First-principles data

Crystal & Case & Method & Remark & ¹⁷O quadrupolar coupling constant C_Q [MHz] \\
\hline
amorphous In-Ga oxide (In:Ga = 1:2) & O atom (bonded to 2 In and 2 Ga; 3.21 Å from the defect) at an O vacancy holding one H (charge +1; as H on metal; the missing O was bonded to 3 Ga; nearest metals Ga at 1.7 Å, Ga at 1.9 Å, Ga at 2.2 Å, In at 3.2 Å and Ga at 3.7 Å) & HSE06 on r2SCAN geometries & such values missed their lab check; a learned potential made the glass; includes a lasting rearrangement of the glass & -2.94 \\